Computed values

| Compound | Symmetry | System | Method | Remark | Electron affinity [eV] |
|---|---|---|---|---|---|
| ordered Ge0.5Si0.5O2(100) surface | P-42_1m | film 6.5 angstroms in thickness | HSE06@PBE | - | 5.1 |
| Ga2Al3As2Sb3(010) surface | Cm | film 4.3 angstroms in thickness | PW91 | - | 3.5 |
| indium monosulfide | - | two-dimensional structure | PBEsol | - | 4.5 |
| thortveitite-type magnesium pyroarsenate(110) surface | C2/m | film 15.5 angstroms in thickness | HSE06@PBE | doubtful: the cells may differ in a second way, such as a distortion that only some of them made, so their differences needn't come from the stated change | 4.0 |